Calculated properties

Formula	Space group	Case	Method	Remark	Result
the reaction CoO(Me-amd)* → CoO* + Me-amd* on Co(0001)	-	Me-amd: N,N'-dimethylacetamidinate	optB88-vdW//rev-vdW-DF2	the same calculation in rev-vdW-DF2 missed its lab check; the saddle has no imaginary mode on a rigid slab	activation barrier from the adsorbed reactant 0.80 eV
α-Al2O3	R-3c	interstitial P atom (P_i), q = -1, defect density 1×10²⁰ cm⁻³, without phonon-carrier scattering	PBEsol (partly with r2SCAN force constants) + T-matrix and Boltzmann transport	the same calculation in r2SCAN missed its lab check on dopants that give free carriers; the defect's scattering is probably a little low	mean phonon-defect scattering rate from the force-constant change alone (2 THz) 3.9 ns⁻¹; mean phonon-defect scattering rate from the force-constant change alone (3 THz) 28 ns⁻¹; mean phonon-defect scattering rate from the force-constant change alone (4 THz) 230 ns⁻¹; mean phonon-defect scattering rate from the force-constant change alone (6 THz) 280 ns⁻¹; mean phonon-defect scattering rate from the force-constant change alone (8 THz) 240 ns⁻¹; mean phonon-defect scattering rate from the force-constant change alone (12 THz) 270 ns⁻¹
indium gallium oxide (amorphous, 1 In per 5 Ga)	-	Ga atom (neighbours O at 1.93, 1.93, 1.95, 1.97 and 2.25 Å; H at 1.89 Å; nearest metal Ga at 2.97 Å; 1.89 Å from the defect) at interstitial H (charge -1; as H on metal; nearest metals Ga at 1.9 Å, In at 1.9 Å, Ga at 3.0 Å, Ga at 3.2 Å and Ga at 3.5 Å)	LAK ΔSCF on r2SCAN geometries	not checked against measurements; a learned potential made the glass; usually not the lowest form at this charge; without the cell's charged background, about 0.2 eV higher per unit of positive charge	core-level Ga 2p binding-energy shift (relative to its element's mean in the defect-free film) 0.09 eV
a shorted capacitor of polar (Pca21) Hf0.5Zr0.5O2 (111) between Rh(111) electrodes	-	6 cation planes thick, ordered alloy, fcc Rh strained to fit the film, abrupt single-domain model, polarization counted from cubic fluorite, with 1/2 O removed and 1/2 N added for each outermost cation at its top interface, polarized away from the top interface	LDA on r2SCAN+rVV10 geometries	the same calculation in HSE06 missed its lab check	electron barrier (interface that the polarization points away from) 1.57 eV; electron barrier (interface that the polarization points toward) 1.84 eV; hole barrier (interface that the polarization points away from) 2.40 eV; hole barrier (interface that the polarization points toward) 2.13 eV
aminated monoclinic HfO2(001) with 3.8 bridging NH2 and 3.8 bridging OH per nm²	-	band of the O-H stretch of hydrogen-bonded OH bonded to two Hf (the lower in wavenumber of 2 such; one mode per cell) at the reacting site after the step N-H* + HfCl4 → N-HfCl3* + HCl, in-plane cell area of 1.1 nm²	PBEsol	the product may have lower forms	mean length of the stretching bonds 1.039 Å
(110) face of rutile TiO2 without adsorbates	-	ligand transfer O* + COF2 → O-COF* + F*, which hands F to a top Ti atom (originally bonded to 5 O), surface area of 1.15 nm² per cell	r2SCAN+rVV10	sensitive to the slab's thickness	zero-point correction to the activation barrier (from the adsorbed state) -0.03 eV; zero-point correction to the transition-state energy (relative to the separated reactants) 0.04 eV; zero-point correction to the adsorption energy before reaction 0.07 eV; zero-point correction to the reaction energy (from the separated reactants to the product) 0.06 eV
hydroxylated m-ZrO2(-111) at a bridging OH coverage of 4.5 nm⁻²	-	surface Zr atom (bonded to 6 O, and to O of the adsorbate; 1.2 Å below the adsorbate-free surface's top heavy atom) beside intact adsorbed SiMe3(OMe), adsorbed at an areal density of 0.75/nm²	HSE06 ΔSCF on r2SCAN+rVV10 geometries	its lab check passed, but had no case like this; a bond of the surface opens; less sure for a transition metal in a compound	core-level Zr 3d5/2 binding-energy shift (relative to the substrate's own line) 0.38 eV
amorphous In-Ga-Zn oxide (In:Ga:Zn = 1:3:6)	-	O atom (bonded to 2 Ga and 1 Zn; 3.69 Å from the defect) at an O vacancy holding two H (charge +2; as one H on metal and a hydroxyl; the missing O was bonded to 4 Zn; nearest metals Zn at 1.8 Å, Zn at 2.1 Å, Zn at 2.7 Å, Zn at 2.9 Å and Ga at 3.5 Å)	LAK on r2SCAN geometries	such values missed their lab check; a learned potential made the glass	quadrupole coupling C_Q of ¹⁷O 4.79 MHz
diamond cubic Si	-	complex of Ga on a lattice site and an interstitial Cr atom (Ga_Si–Cr_i), charge 0, spin 5/2, about C3v symmetry, nucleus: Cr with 9 Si at 2.50 to 2.76 Å and 1 Ga at 2.51 Å, part of the defect and with the most spin	DD-PBE0 on HSE06 geometries	-	net spin on the atom (in its Voronoi cell) 3.686 electrons
rock-salt PbS	-	interstitial Mn atom (Mn_i), μi = μi(pure element) for every species	rev-vdW-DF2 with HSE06 band edges	a lower state may be missing; not checked against measurements	formation energy with Fermi level in mid gap 0.85 eV; most stable charge with Fermi level in mid gap 2 e
aqueous conversion of [Pt(SO4)2(H2O)2]²⁻ (square planar, singlet, ligand bound by 2 sulfuryl O) to [Pt(SO4)2]²⁻ (square planar, singlet, ligand bound by 4 sulfuryl O)	-	balanced by liquid water; ligand, in any protonation state: sulfate	r2SCAN-D4/SMD//B3LYP-D4 with no outer waters	not checked against measurements	standard Gibbs energy change at 25 °C 9.9 kJ/mol
bare Rh(111)	-	ordered monolayer of the phosphonic acid C18H39O3P (R-PO(OH)2 → RPO3H* + ½ H2, R = octadecyl), 4.6 molecules per nm², 2 per cell	r2SCAN+rVV10 on rev-vdW-DF2 geometries	this kind of calculation missed its lab check; such changes were mostly too negative	change in work function on coating -1.43 eV
AlN(10-10), with one OH on each top Al and one H on each top N	-	gain peak (mostly the symmetric C-H stretch of CH3 bonded to Si) in the infrared difference spectrum (after less before, reacting groups only, field normal to the surface, 20 cm-1 line width) of the step O-H* + SiMe3(NMe2) → O-SiMe3* + HNMe2, 0.9 nm² cell	r2SCAN+rVV10	the product may have lower forms	harmonic wavenumber 3006 cm-1
the reaction Ru(Me-amd)2(CO)2(g) + Al(C2H5)3(g) → RuAl(s) + 5 C2H4(g) + 4 HCN(g) + 2 CO(g) + 9/2 H2(g)	-	Me-amd: N,N'-dimethylacetamidinate	r2SCAN+rVV10//rev-vdW-DF2	this method missed its lab check, putting depositions too far uphill	electronic reaction energy 12.36 eV; reaction free energy with each gas at 1 bar (200 °C) 1.71 eV; reaction free energy with each gas at 1 bar (300 °C) -0.16 eV; reaction free energy with each gas at 1 bar (400 °C) -2.03 eV
indium gallium oxide (amorphous, 1 In per 2 Ga)	-	In atom (bonded to 6 O at 2.09 to 2.37 Å), pristine, quenched model 4	r2SCAN with semicore states	such values missed their lab check, which had only other elements; a learned potential made the glass	quadrupole coupling C_Q of ¹¹⁵In -321 MHz
Re_Ta in a-Cu50Ta50	-	average over sites	r²SCAN	this method missed its lab check; a learned potential made the glass; only 1 site gave a value; sites were chosen for an easy hop of the host's atom	activation energy of the vacancy hop relative to Ta's own (barrier difference less binding) 1.54 eV
aqueous-phase [NiF4(H2O)2]−	-	octahedral, spin multiplicity 2	B3LYP-D4/C-PCM with no outer waters	-	highest harmonic wavenumber 3817 cm-1
W	Pm-3n	interstitial Cl diffusion, p(HCl) = p(H2) = 1 bar, assuming a dilute solution and no compound formation	PBEsol + harmonic transition-state theory on rescaled r2SCAN geometries and vibrations	not checked against measurements	log10 of the permeability in atoms/(m s) (100 °C) -87.2; log10 of the permeability in atoms/(m s) (400 °C) -40.6; log10 of the permeability in atoms/(m s) (800 °C) -18.9
ordered In0.25Al0.75P	P-43m	W atom occupying an Al lattice site (W_Al), ordered alloy	r2SCAN with HSE06 band edges	such peaks were too low in GaN	emission peak if radiative (hole capture at charge 0) 1.40 eV
gaseous ZnO	-	name: zinc monoxide	G0W0@ωB97X-D3(BJ)//ωB97X-D3(BJ)	not checked against measurements; spin-contaminated	binding energy of occupied level 2 (counted from the highest, with levels of like energy grouped) 10.8 eV; binding energy of occupied level 3 (counted from the highest, with levels of like energy grouped) 11.5 eV; binding energy of occupied level 4 (counted from the highest, with levels of like energy grouped) 12.3 eV; binding energy of occupied level 5 (counted from the highest, with levels of like energy grouped) 13.3 eV; binding energy of occupied level 6 (counted from the highest, with levels of like energy grouped) 18.0 eV; binding energy of occupied level 7 (counted from the highest, with levels of like energy grouped) 18.1 eV
the reaction ZrF2* → ZrF* + F* on Al-terminated D023-ZrAl3(110)	-	-	harmonic transition-state theory on r2SCAN+rVV10//rev-vdW-DF2	the same calculation in rev-vdW-DF2 missed its lab check on barriers; the saddle has no imaginary mode on a rigid slab	log10 of the forward rate constant in s⁻¹ (200 °C) 1.9; log10 of the forward rate constant in s⁻¹ (300 °C) 3.8; log10 of the forward rate constant in s⁻¹ (400 °C) 5.2; log10 of the backward rate constant in s⁻¹ (300 °C, per site at unit coverages) 5.4
amorphous In-Ga-Zn oxide (In:Ga:Zn = 4:2:3)	-	In atom (bonded to 5 O; 2.65 Å from the defect) at an O vacancy holding one H (charge -1; as H on metal; the missing O was bonded to 1 In, 1 Ga and 2 Zn; nearest metals Zn at 1.6 Å, Ga at 1.7 Å, Zn at 2.0 Å, In at 2.6 Å and Zn at 3.2 Å)	r²SCAN	not checked against measurements; a learned potential made the glass; it may ionize in a larger cell; metals trap two of the electrons, and in HSE06 such forms are almost never as stable as charge +1; without the cell's charged background, about 0.2 eV higher per unit of positive charge; with the core hole its sign may differ	initial-state In 1s binding-energy shift (relative to its element's mean in the defect-free film) -0.03 eV; initial-state In 1s binding-energy shift (relative to the same atom without the defect) -0.02 eV
amorphous In-Ga-Zn oxide (In:Ga:Zn = 2:3:1)	-	O atom (neighbours Ga at 1.89 Å (which has 3 O), Zn at 1.99 Å (4 O), Zn at 2.01 Å (4 O), Zn at 2.20 Å (5 O); 3.11 Å from the defect) at an O vacancy (charge +1; the missing O was bonded to 1 In and 2 Ga; nearest metals In at 1.4 Å, Ga at 2.0 Å, Ga at 2.4 Å, In at 3.3 Å and Zn at 3.5 Å)	r²SCAN	a learned potential made the glass; this form is never the stable one in HSE06	net s spin on the atom (in its PAW sphere) 0.004 electrons; net p spin on the atom (in its PAW sphere) 0.055 electrons
periclase (MgO)	-	complex of a N atom occupying an O lattice site and a Na atom occupying a Mg lattice site (N_O–Na_Mg), charge +3, spin 1/2, about C1 symmetry, nucleus: Mg with 5 O at 1.87 to 2.47 Å and 1 N at 1.96 Å, 1.96 Å from the atom with the most spin	DD-PBE0 on HSE06 geometries	-	quadrupole coupling eQVzz/h of ²⁵Mg 14.0 MHz; net spin on the atom (in its Voronoi cell) 0.022 electrons
Zn replacing Si near the interface of an amorphous SiO2 layer on amorphous InGaZnO4	-	interface 1, depth 1.1 Å into a-SiO2, 4 oxygen neighbors	HSE06	one site in one model; includes a wider rearrangement of the stack; involves a charge at which the stack's own anions bond to each other; not converged with the cell's size; this method missed its lab check	transition level above valence band of amorphous SiO2 (0/-2) 1.75 eV; transition level below conduction band of amorphous SiO2 (0/-2) 5.73 eV
O loss from cyclo[C(CH2CO)CHCHCHCH]* to the surface, giving cyclo[C(CH2C)CHCHCHCH]* + O*, on Ir(100)	-	-	rev-vdW-DF2	-	O-C distance in the transition state (breaking bond) 2.07 Å; magnitude of the transition state's imaginary frequency (rigid slab) 384 cm-1; net Bader charge on the adsorbate in the transition state -0.92 e; zero-point correction to the forward barrier -0.06 eV
amorphous multicomponent oxide with In, Ga and Zn cations in a mole ratio of 2:1:1	-	In atom (bonded to 6 O; 2.87 Å from the defect) at an O vacancy holding one H (charge -1; as H on metal; the missing O was bonded to 1 In, 2 Ga and 1 Zn; nearest metals Ga at 1.6 Å, Ga at 1.6 Å, Zn at 2.1 Å, In at 2.1 Å and In at 3.7 Å)	r²SCAN	such values missed their lab check, which had only other elements; a learned potential made the glass; it may ionize in a larger cell; metals trap two of the electrons, and in HSE06 such forms are almost never as stable as charge +1	quadrupole coupling C_Q of ¹¹⁵In -205 MHz; field-gradient asymmetry η 0.55
zinc-blende InAs	-	Be atom occupying an In lattice site (Be_In), net charge -1 e	r2SCAN + T-matrix	not checked against measurements; the defect's scattering is probably a little low; a charged defect's resonance can depend on the cell's size; the host's gap nearly or wholly closes in this functional	lowest resonant phonon-scattering frequency (sharp or broad, from the scattering phase shifts) 2.6 THz
clean InAs(110)	-	reaction Sb (adatom) + As (top layer) → Sb (top layer) + As (adatom) (an adatom's exchange into the top layer), 1.57 nm² cell	rev-vdW-DF2//r2SCAN+rVV10	not checked against measurements	reaction energy 0.39 eV
Sb atom inserted into amorphous Ta50C25N25	-	largest interstitial voids as initial sites, relaxed, arithmetic mean over sites	RPBE on r2SCAN geometries	the same calculation in r2SCAN missed its lab check; a learned potential made the glass; other atoms move most in some hops; single hops understate the barrier to diffusion	barrier of the easiest single hop 2.20 eV; solution energy at the easiest hop's saddle (against bulk Sb) 4.38 eV
w-Al0.75Sc0.25N with 6.25% O on the anion sublattice and 2.08% compensating vacancies on the cation sublattice	-	(0001) film biaxially strained by -1%, one Al35Sc12N45O3 SQS, P reversal in 48 f.u., lowest path found, path unconstrained	r²SCAN	not checked against measurements	switching barrier 70.3 meV per formula unit
pristine Al(111)	-	gain peak (mostly the rock of CH3 bonded to N; the higher in wavenumber of 2 such) in the infrared difference spectrum (after less before, reacting groups only, field normal to the surface, 20 cm-1 line width) of the step SiMe3(NMe2) → SiMe3* + NMe2*, in-plane cell area of 1.1 nm²	r2SCAN+rVV10	not checked against measurements; the product may have lower forms	infrared intensity gained (per cell, as that of one line of the same height) 3.6 km/mol